Computed values

| formula | space group | case | functional | remark | specific surface energy [J/m²] |
|---|---|---|---|---|---|
| (100) Nb₆Mo surface | C2/m, #12 | 5.1 Å thick film | DFT-PBEsol | - | 2.65 |
| (100) Sb₄SeTe₅ surface | Imm2, #44 | 6.5 Å thick film | DFT-PBEsol | - | 0.27 |
| (010) Hf₂Se₃ surface | C2/c, #15 | 11.1 Å thick film | DFT-PBEsol | - | 0.71 |
| (101̄1) V₆Fe₇ surface | R3̄m, #166 | 3.9 Å thick film | SevenNet-0 (machine-learned potential) | - | 2.92 |
| (110) IrNiSi surface | F4̄3m, #216 | 15.4 Å thick film | r2SCAN+rVV10 | - | 2.54 |
| Nb4Ru | C2/m | (110) surface, 12.7 Å film | r2SCAN+SOC | doubtful: it includes the strain energy of another functional's geometry | 2.68 |
| Ag2Al | P4/nmm | (100) surface, 10.0 Å film | EAM (force field) | - | 1.09 |
| (010) Cd₃Zn₂SeTe₄ surface | Imm2, #44 | 4.4 Å thick film | DFT-PBEsol | - | 0.26 |
| (001) FeB-type ZrGe surface | - | 13.4 Å thick film | DFT (LDA) | doubtful: it includes the strain energy of another functional's geometry | 1.66 |
| Ca3Pd2As4 | C2/m | (001) surface, 16.1 Å film | DFT-r2SCAN | - | 0.72 |
| (0001) MgCoO₃ surface | R3̄, #148 | 18.0 Å thick film | DFT-PBEsol | - | 0.90 |
| (001) InSeO₃F surface | P1̄, #2 | 19.6 Å thick film | WC | doubtful: it includes the strain energy of another functional's geometry | 0.39 |
| (100) WPt₄Cu₃ surface | I4/mmm, #139 | 3.9 Å thick film | DFT-PBEsol | - | 2.25 |
| (112̄0) Zr₃NbAl₂C₂ surface | P3m1, #156 | 6.5 Å thick film | r2SCAN+D3(BJ) | - | 2.40 |
| TiAgIn | C2/m | (100) surface, 14.3 Å film | PET-OMat-S (machine-learned potential) | - | 1.09 |
| (010) BaSn₂Te₃ surface | C2/c, #15 | 9.9 Å thick film | DFT-r2SCAN | - | 0.25 |
| (010) YRh₂Bi₂ surface | Pmmn, #59 | 9.5 Å thick film | TM | doubtful: it includes the strain energy of another functional's geometry | 0.99 |
| (100) SrPtAgGa₂ surface | P4/nmm, #129 | 6.6 Å thick film | PET-OMat-S (machine-learned potential) | - | 0.73 |
| (112̄0) Sn₂AsTe surface | R3m, #160 | 8.2 Å thick film | PET-MAD-S 1.6 (machine-learned potential) | - | 0.39 |
| Ta2AuAl | P4/mmm | (110) surface, 8.1 Å film | r2SCAN+rVV10 | doubtful: it includes the strain energy of another functional's geometry | 2.41 |
| (101̄0) MgFe₂ surface | P6₃/mmc, #194 | 8.3 Å thick film | WC | doubtful: it includes the strain energy of another functional's geometry | 1.72 |
| (100) TaNi₅ surface | C2/m, #12 | 15.2 Å thick film | PET-OMat-S (machine-learned potential) | - | 2.37 |
| (010) AgAuS₂ surface | C2/m, #12 | 7.2 Å thick film | DFT-r2SCAN | - | 1.04 |
| (100) CdHg₄S₂Se₃ surface | Imm2, #44 | 6.4 Å thick film | HISS | doubtful: it includes the strain energy of another functional's geometry | 0.28 |
| (001) V₃B₃C surface | Cmcm, #63 | 4.4 Å thick film | DFT-HSE06 | doubtful: it includes the strain energy of another functional's geometry | 3.77 |
| (001) NaLiZnSe₂ surface | C2/m, #12 | 7.9 Å thick film | SevenNet-l3i5 (machine-learned potential) | - | 0.26 |
| (101) Pu₂Pd₂In surface | P4/mbm, #127 | 6.9 Å thick film | DFT (LDA) | not the ground state; doubtful: it includes the strain energy of another functional's geometry | 1.48 |
| (010) Sr₂NiGe₂ surface | C2/m, #12 | 8.6 Å thick film | DFT-PBEsol | - | 0.93 |
| (110) MoCu₄ surface | I4/mmm, #139 | 7.2 Å thick film | DFT-PBEsol | - | 2.14 |
| (010) Pb₂Cd₂S₃Te surface | Cm, #8 | 4.1 Å thick film | PET-MAD-S 1.6 (machine-learned potential) | doubtful: the cells may differ in a second way, such as a distortion that only some of them made, so their differences needn't come from the stated change | 0.20 |
| (101̄1) CoPd surface | R3̄m, #166 | 9.1 Å thick film | DFT (LDA) | doubtful: it includes the strain energy of another functional's geometry | 2.25 |
| (010) SrS₂ surface | C2/c, #15 | 11.2 Å thick film | DFT (LDA) | doubtful: it includes the strain energy of another functional's geometry | 0.86 |